Calculated properties

Within rev-vdW-DF2, the (112̄0) facet of ordered InTe₀.₄Se₀.₂S₀.₄ (R3̄m) (6.2 Å thick) is found to have a density of states within about 0.2 eV of the Fermi level of 0.225 states/eV per atom.
The (110) facet of TiIr₈ (I4/mmm) (11.5 Å thick) was studied in r²SCAN, where its density of states within about 0.2 eV of the Fermi level equals 1.187 states/eV per atom.
Within LDA, the (101̄0) facet of Mg₃PtAl₃Ge₂ (P6̄2m) (17.5 Å thick) is found to have a density of states within about 0.2 eV of the Fermi level of 0.254 states/eV per atom.
Within r²SCAN, the (001) facet of NbNiSi (Pnma) (14.0 Å thick) is found to have a density of states within about 0.2 eV of the Fermi level of 0.761 states/eV per atom.
Within GGA-PBEsol, a (10-11) film of Co2PdNi2 (about 9 Å thick (on the ordered crystal's own axes), with Cu for the outermost Pd) is found to have a density of states within about 0.2 eV of the Fermi level of 1.259 states/eV per atom, a spin polarisation near the Fermi level of -72.00 % and a largest spin moment on one atom of 1.895 μB.
The (110) facet of Sc₄FeGa₃ (P4/mmm) (9.1 Å thick) was studied in r²SCAN+rVV10, where its density of states within about 0.2 eV of the Fermi level equals 0.609 states/eV per atom, its spin polarisation near the Fermi level equals 3.60 % and its largest spin moment on one atom equals 2.870 μB.
Within r²SCAN, the (010) facet of Ti₃Se (Cmcm) (9.4 Å thick) is found to have a density of states within about 0.2 eV of the Fermi level of 1.087 states/eV per atom.
Within rev-vdW-DF2, the (100) facet of AuAsTe (P1̄) (11.8 Å thick) is found to have a density of states within about 0.2 eV of the Fermi level of 0.380 states/eV per atom.